Calculated properties

Q: What does HSE06+D3 give for C3IN (space group P21/m)?
A: The mean distance between the I site and its first-shell neighbors is 1.970 Å.

Q: What does r2SCAN+D3(BJ) give for C6H6IN (space group P2_1/m)?
A: The mean distance between the I site and its first-shell neighbors is 2.128 Å.

Q: What does r2SCAN+rVV10 give for WOI3 (space group C2/m)?
A: The mean distance between the I site and its first-shell neighbors is 2.736 Å.

Task: estimate the r2SCAN result for CaAg2I4 (space group C2/m).
Answer: mean distance between the I site and its first-shell neighbors 3.089 Å

Q: What does HSE06+D3 give for C9H4IN3S2 (space group P21/c)?
A: The mean distance between the I site and its first-shell neighbors is 2.065 Å.

Task: estimate the rVV10 result for C5H5I3GaN (space group P2_1/c).
Answer: mean distance between the I site and its first-shell neighbors 2.570 Å

Q: What does r2SCAN+rVV10 give for WInOI4 (space group C2/m)?
A: The mean distance between the I site and its first-shell neighbors is 2.732 Å.

Task: estimate the rVV10 result for C6H2I4 (space group P2_1/c).
Answer: mean distance between the I site and its first-shell neighbors 2.133 Å